{"compound": "Bi6GaNb3O18", "space_group": "P1", "method": "r2SCAN", "bulk modulus B0 [GPa]": 76}
{"compound": "Sr₆S₅", "space_group": "#12", "method": "r2SCAN+rVV10", "bulk modulus B0 [GPa]": 45}
{"compound": "Au₃Ag₃Cu₂", "space_group": "#71", "method": "r2SCAN", "bulk modulus B0 [GPa]": 132}
{"compound": "AuCuPt", "space_group": "#107", "method": "r2SCAN", "bulk modulus B0 [GPa]": 193}
{"compound": "Mn₅MoTi₄", "space_group": "#123", "method": "r2SCAN", "bulk modulus B0 [GPa]": 151}
{"compound": "Na3GaAs2", "space_group": "Ibam", "method": "r2SCAN+rVV10", "bulk modulus B0 [GPa]": 20}
{"compound": "Mo₂NCl₈", "space_group": "#13", "method": "r2SCAN+U+rVV10", "bulk modulus B0 [GPa]": 12}
{"compound": "Sc5CoAl4", "space_group": "P4/mmm", "method": "r2SCAN", "bulk modulus B0 [GPa]": 84}